clean Ru(0001), surface Ru atom (bonded to 9 Ru, and to Cl of the adsorbate; level with the adsorbate-free surface's top heavy atom; one of 6 alike) beside reacted InCl3 (split into ClIn (on Ru) and 2 × Cl (on Ru)), adsorbed at an areal density of 0.99/nm²; PBEsol ΔSCF on r2SCAN+rVV10 geometries (remark: its lab check passed, but had no case like this; other products may be lower); core-level Ru 3d5/2 binding energy (from the Fermi level, calibrated to one measured line) 279.77 eV; core-level Ru 3d5/2 binding-energy shift (relative to the substrate's own line) -0.23 eV
bare RuAl(110), surface Ru atom (bonded to 6 Al and 4 Ru, and to Sn of the adsorbate; level with the adsorbate-free surface's top heavy atom) beside intact adsorbed SnCl4, coverage 1.00 per nm²; RPBE ΔSCF on r2SCAN+rVV10 geometries (remark: its lab check passed, but had no case like this; partly dissociated, with a bond stretched by over 18%; its calibration, in a metal, may not carry over; at best metastable, as a reacted form is lower); core-level Ru 3d5/2 binding energy (from the Fermi level, calibrated to one measured line) 278.77 eV